Within r2SCAN meta-GGA, missing O atom with H added, near the boundary of amorphous ZrO2 on amorphous Al2O3 (depth in a-Al2O3 = 0.1 Å, relative to interface 1) (remark: one site in one model; the defect moves or rebonds away from this site; a lower structure may be missing; the passivant doesn't stay bonded at the defect; includes a wider rearrangement of the stack; not checked against measurements) is found to have a hydrogen binding energy with respect to interstitial H 5.8 Å into amorphous ZrO2 (positive = bound), Fermi level at the valence-band maximum of amorphous ZrO2 of -0.61 eV and an E_B, positive when bound, relative to interstitial H 5.8 Å deep in amorphous ZrO2, E_F at the centre of the amorphous ZrO2 gap of -0.61 eV.